DFT results

According to r2SCAN+rVV10, Y2BiAs in P63/mmc has a Re(ε) at 633 nm of 10 and an imaginary part of the dielectric function at 633 nm of 10.
According to r2SCAN+rVV10, TiSb3S8 in R-3m, rhombohedral has a Re(ε) at 633 nm of 5.8 and an imaginary part of the dielectric function at 633 nm of 3.3.
According to r2SCAN meta-GGA, Ca2CuGeSi2 in Fmmm, orthorhombic has a Re(ε) at 633 nm of 14 and an imaginary part of the dielectric function at 633 nm of 13.
According to r2SCAN meta-GGA, the Ta-Ru-Pd compound TaRuPd2 in P4/mmm, tetragonal has a Re(ε) at 633 nm of 2.7 and an imaginary part of the dielectric function at 633 nm of 44.
At the r2SCAN meta-GGA level, the Er-Tl compound ErTl in Pm-3m, cubic shows a Re(ε) at 633 nm of -5.2 and an imaginary part of the dielectric function at 633 nm of 26.
According to r2SCAN meta-GGA, Ba3Zn2Si2 (barium zinc silicide) in C2/m, monoclinic has a Re(ε) at 633 nm of 3.8 and an imaginary part of the dielectric function at 633 nm of 13.
According to r2SCAN+rVV10, K2NaSnAs2 (potassium sodium tin arsenide) in Ibam, orthorhombic has a Re(ε) at 633 nm of 6.5 and an imaginary part of the dielectric function at 633 nm of 10.
At the r2SCAN meta-GGA level, the Ca-Au-Sn compound Ca6Au5Sn in Immm, orthorhombic shows a Re(ε) at 633 nm of -10 and an imaginary part of the dielectric function at 633 nm of 5.6.